DFT results

HSE06 gives a Ge dangling-bond centre with two Ge and one Si neighbours near the interface of SiO2 and relaxed Si0.25Ge0.75(001) (0.5 Å into the Si0.25Ge0.75 from interface 2, total charge 0, reaction: Ge-H + HF → Ge-F + H2) (remark: one path at one site in one model; not checked against measurements) an E_rel of the initial state (ref. charge-neutral passivated site alone and free HF) of -0.01 eV, an energy at the top of the reaction barrier, taking the isolated uncharged passivated site plus HF in vacuum as zero of 1.70 eV and a reaction energy from isolated reactants to isolated products of -0.11 eV.
ωB97M-V/SMD//B3LYP-D4 with no outer waters predicts that the aqueous conversion of [Pb(C6H6O7)(H2O)5] (distorted pentagonal pyramidal, singlet, ligand bound by 1 carboxyl O, protonated at alcohol O and carboxyl O) to [Pb(C6H6O7)] (trigonal pyramidal, singlet, ligand bound by 1 alcohol OH and 2 carboxyl O, protonated at carboxyl O and coordinated alcohol O) (balanced by liquid water; ligand, in any protonation state: citrate) (remark: not checked against measurements) has a standard Gibbs energy change at 25 °C of -24.9 kJ/mol.
r2SCAN with semicore states predicts that an O atom (bonded to 4 In at 2.16 to 2.43 Å) in amorphous oxide of In and Zn in the atomic ratio 5:1 (defect-free, quenched sample 4) (remark: such values missed their lab check; a learned potential made the glass) has a ¹⁷O quadrupolar coupling constant C_Q of 2.18 MHz.
r²SCAN predicts that InAlP2:Ge (P-4m2, [Ge] = 3.4×10²⁰ cm⁻³, 3.12% of In sites) (ordered alloy, periodic array of neutral dopants, at the undoped r2SCAN lattice, no spin-orbit coupling) (remark: not checked against measurements) has a ΔE_V on doping (host-core aligned) of -0.012 eV, an unfolded weight at the valence band edge E_v of 99 %, a Ge character of the VBM of 0.1 %, a valence band edge spin splitting (minority minus majority) of 0.005 eV, a ΔE_CBM (doped minus undoped, host cores aligned) of -0.031 eV and an unfolded weight at the conduction band edge E_c of 97 %.
r2SCAN with HSE06 band edges predicts that Li at an interstitial site in Al3InP4 (No. 215) (an ordered alloy) (remark: a lower state may be missing) has a maximum stable charge state, q_max of 1 e and a lowest stable charge state q of 0.00 e.
r2SCAN ΔSCF predicts that an O atom (neighbours Zn at 1.88 Å (which has 4 O), Ga at 1.92 Å (5 O), Zn at 1.95 Å (4 O); 2.62 Å from the defect) at interstitial H (charge -1; as H on metal; nearest metals Ga at 1.5 Å, Zn at 2.8 Å, Zn at 2.9 Å, Ga at 3.1 Å and Ga at 3.2 Å) in amorphous oxide of Ga and Zn in the atomic ratio 1:1 (remark: not checked against measurements; a learned potential made the glass; usually not the lowest form at this charge; without the cell's charged background, about 0.2 eV higher per unit of positive charge) has a XPS chemical shift ΔE_b of the O 1s level relative to its mean in the defect-free film of -0.85 eV.
r²SCAN gives wz-GaN:Ca,Zr with 16.7% Ca and 16.7% Zr as percentages of all cation sites ((0001) film at +2% biaxial strain, one quasi-random Ga32Ca8Zr8N48 cell) (remark: the same calculation in r2SCAN+rVV10 missed its lab check) an ε_xx^∞ (x ⊥ c) of 6.04 and a high-frequency dielectric constant parallel to the c axis of 6.07.
HSE06 gives an O vacancy in zirconium(IV) silicate (No. 141) (charge +1, spin 1/2, about Cs symmetry, nucleus: O with 1 Si at 1.66 Å and 2 Zr at 2.16 to 2.27 Å, 3.92 Å from the atom with the most spin) (remark: this charge is never the stable one) a ¹⁷O A_iso of -5.94 MHz, an axial component of the ¹⁷O hyperfine tensor, (A∥ − A_iso)/2 of -1.42 MHz, a N↑ − N↓ in the atom's Voronoi cell of 0.029 electrons, a s-orbital spin population in the atom's PAW sphere of 0.001 electrons and a p-orbital spin population in the atom's PAW sphere of 0.004 electrons.